Computed values

[PBE] orthorhombic Co6Fe5TiSm [Imm2, no. 44]: volume = 13 Å^3/atom
[PET-OMat-S (machine-learned potential)] monoclinic Mo2SiGe3 [Pm, no. 6]: bulk elastic modulus = 153 GPa
[PET-OMat-S (machine-learned potential)] Ba2LaSbO6 [R-3]: volume = 17 Å^3/atom
[PBE] tetragonal BiNa [P4/mmm, no. 123], under 1 GPa: volume = 28 Å^3/atom